First-principles data

At the GGA-PBEsol level, ordered Hf0.5Ti0.5N (#156) shows an a of 3.094 Å, a c-axis length of 15.00 Å, a mass density of 10.19 g cm⁻³, an average nearest-neighbour interatomic distance of 2.167 Å, a d_min(N–first shell) of 2.126 Å and a longest N–neighbour distance in the first coordination sphere of 2.232 Å.